Computed values

Within r2SCAN shifted to the HSE06 gap, orthorhombic DyY3V4O16 (C222, no. 21) (remark: 4f levels left out) is found to have an onset of direct absorption at 1 per μm of 4.85 eV, a calculated onset above band gap of 0.36 eV, an onset of direct absorption at 10 per μm of 5.24 eV, a direct absorption at 589 nm of 0.00 per μm and an efficiency of an ideal solar cell 0.5 μm thick by direct absorption of 0.0 %. monoclinic La2Sc3Pt4 (P21/c, no. 14) was studied in r2SCAN meta-GGA, where its electrons per atom (filled shells, La 5d) equals 2.2, its band centre from the Fermi level (filled shells, La 5d) equals -2.72 eV, its electrons per atom (filled shells, La 4f) equals 0.2, its band centre from the Fermi level (filled shells, La 4f) equals -2.44 eV, its electrons per atom (filled shells, Sc 3d) equals 1.7 and its band centre from the Fermi level (filled shells, Sc 3d) equals -2.44 eV. Li5TiCl8 (Cmmm) was studied in HSE06 hybrid DFT, where its calculated band gap equals 2.9 eV. rhombohedral nickel phosphorus trisulfide (NiPS3) (R-3, no. 148) was studied in r2SCAN+rVV10 shifted to the HSE06 gap, where its onset of direct absorption at 1 per μm equals 3.06 eV, its calculated onset above band gap equals 0.13 eV, its onset of direct absorption at 10 per μm equals 3.11 eV, its direct absorption at 589 nm equals 0.00 per μm and its efficiency of an ideal solar cell 0.5 μm thick by direct absorption equals 3.7 %.